{"formula": "amorphous SiO2 with 4.1 OH/nm²", "case": "reaction O-H* + O-ZnMe* → (O)2Zn* + CH4 (later ligand exchange; following O-H* + ZnMe2 → O-ZnMe* + CH4; the grafted Zn is bonded to one O of the surface), 1.45 nm² cell", "xc": "HSE06-D3(BJ)//r2SCAN+rVV10", "remark": "not checked against measurements; one patch of a glass that a learned potential made", "reaction energy (to the separated products, at the best site found) [eV]": 0.14}
{"formula": "AlN(0001), with three F for every four top Al atoms", "case": "etch step *AlF2 + HF(g) → *AlF2-F + H (on 1 N) (HF splitting its H-F bond), 1.00 nm² cell", "xc": "HSE06-D3(BJ)//r2SCAN+rVV10", "remark": "not checked against measurements; other bonds change too; the polar slab has an unscreened field; the product isn't quite the equation's", "reaction energy (from the separated reactants to the product) [eV]": -1.12}
{"formula": "dissociation of adsorbed CH3CH2CH2C into adsorbed CH3CH2CHC and H on the Al/Sc-terminated Al3Sc(111) surface", "xc": "r2SCAN+rVV10//rev-vdW-DF2", "remark": "not checked against measurements", "reaction energy (each species adsorbed separately) [eV]": -0.32}
{"formula": "splitting of adsorbed CH3CH2CH2 into adsorbed CH3CH2CH and one hydrogen adatom on the silicon-terminated (10-11) plane of hexagonal MoSi2", "xc": "r2SCAN+rVV10//rev-vdW-DF2", "remark": "not checked against measurements", "reaction energy (each species adsorbed separately) [eV]": -0.16}
{"formula": "SiF2N(CH3)2* → N(CH3)2* + SiF2* on Ni/Si-terminated NiSi(111)", "xc": "RPBE//rev-vdW-DF2", "remark": "not checked against measurements", "reaction energy (each species adsorbed separately) [eV]": -0.02}
{"formula": "Cu2O(100) with 5.6 bridging OH per nm² (a model of copper's native oxide)", "case": "reaction BuSH → SBu* + H* (by S-H scission; BuSH = butanethiol), 1.43 nm² cell", "xc": "optB88-vdW//r2SCAN+rVV10", "remark": "not checked against measurements", "reaction energy (from the separated reactants to the adsorbed products, with the surface annealed) [eV]": -1.63}
{"formula": "CCCC* dissociation to 2 C2* on the Al termination of Al3Ti(110)", "xc": "rev-vdW-DF2", "remark": "not checked against measurements", "reaction energy (each species adsorbed separately) [eV]": 0.28}
{"formula": "the reaction SiClN(CH3)2* → SiN(CH3)2* + Cl* on Si-terminated CoSi2(111)", "xc": "r2SCAN+rVV10//rev-vdW-DF2", "remark": "not checked against measurements", "reaction energy (each species adsorbed separately) [eV]": 0.07}
{"formula": "dissociation of Al(N(CH3)2)3Cl* into Al(N(CH3)2)3* and Cl* on Al/Rh-terminated RhAl(110)", "xc": "r2SCAN+rVV10//rev-vdW-DF2", "remark": "this method puts whole depositions too far uphill", "reaction energy (each species adsorbed separately) [eV]": -0.12}
{"formula": "organosilicate glass (SiCOH) in porous form (methyl:Si = 2:3, cell formula Si27C18O45H54)", "case": "reaction Si-CH3 + NH3 → Si-NH2 + CH4 of one molecule with one Si-CH3 bond, at one 1.84 Å bond picked for a low transition state, with the attacked Si bonded to 3 O and 1 C, and the leaving C to 3 H and 1 Si at angles of 109°, 112° and 112° to the bond", "xc": "PBE0-D3(BJ) on r2SCAN+rVV10 geometries", "remark": "the same calculation in r2SCAN+rVV10 missed its lab check on reaction energies; the glass is a bond-switching model", "reaction energy (from the free gas and the empty glass, with the by-product removed to the gas, negative if favourable) [eV]": -0.64}
{"formula": "splitting of Al(CH3)2ClF* into Al(CH3)ClF* and CH3* on the Al3Ta(110) surface with aluminum as the outermost layer", "xc": "r2SCAN+rVV10//rev-vdW-DF2", "remark": "this method puts whole depositions too far uphill", "reaction energy (each species adsorbed separately) [eV]": -0.25}
{"formula": "the reaction CH3OH* + I* → CH3O* + HI* on Mo(321)", "xc": "rev-vdW-DF2", "remark": "not checked against measurements", "reaction energy (each species adsorbed separately) [eV]": 0.74}
{"formula": "bare W(110)", "case": "reaction Mo(NMe2)4 → C8H23MoN4* + H* (by C-H scission; Mo(NMe2)4 = tetrakis(dimethylamido)molybdenum) at a full inhibitor layer of acetylacetone (enol) (bound by Hacac → C5H7O2* + ½ H2; 2.7 per nm²), less one molecule per cell,, 1.48 nm² cell", "xc": "rev-vdW-DF2//r2SCAN+rVV10", "remark": "not checked against measurements", "reaction energy (from the separated reactants to the adsorbed products) [eV]": -1.38}
{"formula": "dissociation of adsorbed C2H2 into 2 adsorbed CH on the Al/Co-terminated CoAl(110) surface", "xc": "optB88-vdW//rev-vdW-DF2", "remark": "not checked against measurements", "reaction energy (each species adsorbed separately) [eV]": 0.34}
{"formula": "surface reaction Al(CH3)2Cl* + TiBr4* → Al(CH3)2BrCl* + TiBr3* on the Al-terminated γ-TiAl(110) surface", "xc": "rev-vdW-DF2", "remark": "this method puts whole depositions too far uphill", "reaction energy (each species adsorbed separately) [eV]": 0.37}
{"formula": "the reaction Ta(CH3O)N* → TaN* + CH3O* on N-terminated ε-TaN(10-11)", "xc": "r2SCAN+rVV10//rev-vdW-DF2", "remark": "this method puts whole depositions too far uphill", "reaction energy (each species adsorbed separately) [eV]": 0.09}
{"formula": "amorphous HfO2 with 6.7 OH/nm²", "case": "reaction MoO2Cl2 → MoO2Cl* + Cl* at a full inhibitor layer of acetylacetone (enol) (bound by Hacac + OH* → C5H7O2* + H2O; 3.3 per nm²), 1.19 nm² cell", "xc": "optB88-vdW//r2SCAN+rVV10", "remark": "not checked against measurements; a surface atom is drawn up, over an unknown barrier; one patch of a glass that a learned potential made", "reaction energy (from the separated reactants to the adsorbed products) [eV]": -0.40}
{"formula": "clean C54-TiSi2(001) surface", "case": "reaction [C4H9O3P]H* + Hf(NMe2)4 → [C4H9O3P]Hf(NMe2)3* + HNMe2 (Hf(NMe2)4 = tetrakis(dimethylamido)hafnium) at a full inhibitor layer of butylphosphonic acid (bound by BuPO3H2 → PC4H10O3* + H*; 3.8 per nm²), less one molecule per cell,, 1.57 nm² cell", "xc": "r2SCAN+rVV10", "remark": "not checked against measurements; a chelated product may be lower; the slab has a lower form", "reaction energy (from the separated reactants to the adsorbed products) [eV]": -2.12, "reaction energy (from the separated reactants to the separated products) [eV]": -1.98}
{"formula": "silicon-rich hydrogenated amorphous silicon nitride (SiN:H) with 13% H (modelled as Si52N56H16)", "case": "reaction Si-Si + HF → Si-F + H-Si of one molecule with one Si-Si bond, mean over 3 typical bonds", "xc": "r2SCAN on r2SCAN+rVV10 geometries", "remark": "the same calculation in r2SCAN+rVV10 missed its lab check on reaction energies; the glass is a bond-switching model; many such bonds gave no path", "reaction energy (from the free gas and the empty glass, negative if favourable) [eV]": -0.77}
{"formula": "OH-terminated wz-CoO(0001), 5.7 bridge-bonded OH per nm², a model for cobalt's native oxide", "case": "reaction [C4H9S]* + MoCl5 → Cl* + [C4H9S]MoCl4 at a full inhibitor layer of butanethiol (bound by BuSH + OH* → C4H9S* + H2O; 5.7 per nm²), less one molecule per cell,, 1.40 nm² cell", "xc": "optB88-vdW//r2SCAN+rVV10", "remark": "not checked against measurements; other bonds change too; this method nearly closes the oxide's gap", "reaction energy (from the separated reactants to the separated products) [eV]": 0.19}
{"formula": "elementary step cyclo[C(CHCH)CHCHCHCHCH]* → cyclo[C(CHC)CHCHCHCHCH]* + H* on the Ru(10-11) surface", "xc": "r2SCAN+rVV10//rev-vdW-DF2", "remark": "not checked against measurements", "reaction energy (each species adsorbed separately) [eV]": -0.52}
{"formula": "amorphous Al2O3 with 7.2 OH per nm²", "case": "reaction O-H* + Ru(EtCp)2 → O-Ru(EtCp)* + EtCpH (Ru(EtCp)2 = bis(ethylcyclopentadienyl)ruthenium) at a full inhibitor layer of ethanol (bound by EtOH + OH* → C2H5O* + H2O; 5.4 per nm²), less one molecule per cell,, 1.11 nm² cell", "xc": "HSE06-D3(BJ)//r2SCAN+rVV10", "remark": "not checked against measurements; one patch of a glass that a learned potential made; the slab has a lower form", "reaction energy (from the separated reactants to the adsorbed products) [eV]": 1.70, "reaction energy (from the separated reactants to the separated products) [eV]": 2.20}
{"formula": "bare Ta(110)", "case": "etch step CCl4(g) → CCl (on 4 Ta) + 3 Cl (each on 3 Ta) (CCl4 breaking its C-Cl bond), 1.23 nm² cell", "xc": "rev-vdW-DF2//r2SCAN+rVV10", "remark": "not checked against measurements", "reaction energy (from the separated reactants to the product) [eV]": -10.43}
{"formula": "elementary reaction chain-C6* → CCCC* + C2* on NiAl(110) (Al/Ni termination)", "case": "chain-C6: a chain of bare carbon atoms", "xc": "r2SCAN+rVV10//rev-vdW-DF2", "remark": "not checked against measurements", "reaction energy (each species adsorbed separately) [eV]": -0.03}
{"formula": "dissociation step *CCHCHCCO → *CCHCHC + *CO on the (211) facet of Rh", "xc": "optB88-vdW//rev-vdW-DF2", "remark": "not checked against measurements", "reaction energy (each species adsorbed separately) [eV]": -0.94}
{"formula": "pristine Pt(111)", "case": "reaction MoCl5 → MoCl4* + Cl* at a full inhibitor layer of (dimethylamino)trimethylsilane (bound by SiMe3(NMe2) → SiC5H14N* + ½ H2; 1.8 per nm²), less one molecule per cell,, 1.67 nm² cell", "xc": "r2SCAN+rVV10", "remark": "not checked against measurements", "reaction energy (from the separated reactants to the adsorbed products) [eV]": -3.82}
{"formula": "amorphous TiO2 with 4.1 OH/nm²", "case": "reaction C4H12NOSi* + H* → C4H13NOSi at a full inhibitor layer of bis(dimethylamino)dimethylsilane (bound by SiMe2(NMe2)2 + H* → SiC4H12N* + C2H7N; 2.0 per nm²), 1.46 nm² cell", "xc": "r2SCAN+rVV10", "remark": "this method missed its lab check on layers' densities and losses; one patch of a glass that a learned potential made", "reaction energy (to the adsorbed products) [eV]": 0.08, "reaction energy (to the separated products) [eV]": 1.57, "desorption energy of the gaseous product [eV]": 1.49}
{"formula": "decomposition of surface-bound CH2CH to surface-bound CH2C and hydrogen adatom on Ir(211)", "xc": "optB88-vdW//rev-vdW-DF2", "remark": "not checked against measurements", "reaction energy (each species adsorbed separately) [eV]": -0.08}
{"formula": "the reaction CH3CCH* → CH2CCH* + H* on N/Ti-terminated TiN(100)", "xc": "r2SCAN+rVV10//rev-vdW-DF2", "remark": "not checked against measurements", "reaction energy (each species adsorbed separately) [eV]": -0.07}
{"formula": "pristine Cu(111)", "case": "reaction HfCp(NMe2)3 → Hf(NMe2)3* + C5H5* (HfCp(NMe2)3 = (cyclopentadienyl)tris(dimethylamido)hafnium), 0.88 nm² cell", "xc": "RPBE//r2SCAN+rVV10", "remark": "not checked against measurements", "reaction energy (from the separated reactants to the adsorbed products, with the surface annealed) [eV]": 1.46}
{"formula": "amorphous phase of LaAlO3", "case": "reaction La-O + NH3 → La-NH2 + H-O of one molecule with one La-O bond, at one 2.33 Å bond picked as typical, with the attacked La bonded to 7 O, and the leaving O to 1 Al and 2 La at angles of 98° and 131° to the bond", "xc": "rev-vdW-DF2 on r2SCAN+rVV10 geometries", "remark": "the same calculation in r2SCAN+rVV10 missed its lab check on reaction energies; a learned potential made the glass; other bonds change too; the search is unsure in glasses with a metal", "reaction energy (from the free gas and the empty glass, negative if favourable) [eV]": 1.29}
{"formula": "SiHF* → SiH* + F* on the Si-terminated Mo3Si(110) surface", "xc": "optB88-vdW//rev-vdW-DF2", "remark": "not checked against measurements", "reaction energy (each species adsorbed separately) [eV]": 0.12}